DFT results

According to PET-OMat-S (machine-learned potential), strontium nitride [No. 12] (+1.5% uniaxial strain parallel to [100]) (remark: doubtful: it relaxed to a cell whose proportions differ from the given one's by over 8%) has a volume of 23 Å³/atom.